Computed values

We ran r²SCAN on an O atom (bonded to 2 In, 1 Ga and 1 Zn; 3.19 Å from the defect) at an O vacancy holding one H (charge +1; as H on metal; the missing O was bonded to 2 In and 2 Zn; nearest metals Zn at 1.7 Å, Zn at 2.0 Å, In at 2.1 Å, In at 3.0 Å and In at 3.5 Å) in amorphous InGaZnO4 (cooled at 270 K/ps) (remark: not checked against measurements; a learned potential made the glass; without the cell's charged background, about 0.2 eV higher per unit of positive charge; with the core hole its sign may differ) and found that its initial-state O 1s core-level binding energy shift relative to the O average in the defect-free film is 0.19 eV and its defect-induced initial-state shift in the O 1s binding energy of the same atom is 0.30 eV.
When an O atom (bonded to 3 Ga; 3.68 Å from the defect) at an O vacancy holding one H (charge -1; as H on metal; the missing O was bonded to 2 Ga and 1 Zn; nearest metals Zn at 1.2 Å, Ga at 1.8 Å, Ga at 2.2 Å, Zn at 3.1 Å and Zn at 3.6 Å) in amorphous oxide with a metal composition of In:Ga:Zn = 1:3:2 is calculated with r²SCAN (remark: not checked against measurements; a learned potential made the glass; metals trap two of the electrons, and in HSE06 such forms are almost never as stable as charge +1; includes a lasting rearrangement of the glass; without the cell's charged background, about 0.2 eV higher per unit of positive charge; with the core hole its sign may differ), the initial-state O 1s core-level binding energy shift relative to the O average in the defect-free film is 0.13 eV and the defect-induced initial-state shift in the O 1s binding energy of the same atom is 0.19 eV.
When an O atom (bonded to 2 In and 1 Ga; 2.76 Å from the defect) at interstitial H (charge -1; as H on metal; nearest metals Zn at 1.7 Å, In at 2.0 Å, In at 2.6 Å, Zn at 3.0 Å and Ga at 3.1 Å) in amorphous oxide with a metal composition of In:Ga:Zn = 1:2:1 is calculated with r²SCAN (remark: not checked against measurements; a learned potential made the glass; usually not the lowest form at this charge; without the cell's charged background, about 0.2 eV higher per unit of positive charge; with the core hole its sign may differ), the initial-state O 1s core-level binding energy shift relative to the O average in the defect-free film is -0.24 eV and the defect-induced initial-state shift in the O 1s binding energy of the same atom is -0.16 eV.
We ran r²SCAN on an O atom (bonded to 4 Zn; 2.61 Å from the defect) at an O vacancy holding one H (charge -1; as H on metal; the missing O was bonded to 2 Ga and 1 Zn; nearest metals Ga at 1.7 Å, Zn at 1.8 Å, Ga at 2.5 Å, Zn at 3.1 Å and Zn at 3.3 Å) in amorphous GaZnO_x (Ga/Zn = 1/5) (remark: not checked against measurements; a learned potential made the glass; metals trap two of the electrons, and in HSE06 such forms are almost never as stable as charge +1; without the cell's charged background, about 0.2 eV higher per unit of positive charge; with the core hole its sign may differ) and found that its initial-state O 1s core-level binding energy shift relative to the O average in the defect-free film is -0.22 eV and its defect-induced initial-state shift in the O 1s binding energy of the same atom is -0.28 eV.